DFT results

With PBEsol on r²SCAN geometries, we obtain for Ag substituting for Zr in amorphous Zr41Si11N48 (mean over sites) (remark: not checked against measurements; a learned potential made the glass; some hops don't start from their lowest state; other atoms move most in some hops; sites were chosen for an easy hop of the host's atom) a barrier to hop into a neighbouring Zr vacancy of 0.19 eV. Calculations on Re substituting for Zr in amorphous Ni50Zr50 (mean over sites) with DFT-r2SCAN (remark: not checked against measurements; a learned potential made the glass; only 1 site gave a value; sites were chosen for an easy hop of the host's atom) yield a barrier to hop into a neighbouring Zr vacancy of 1.04 eV.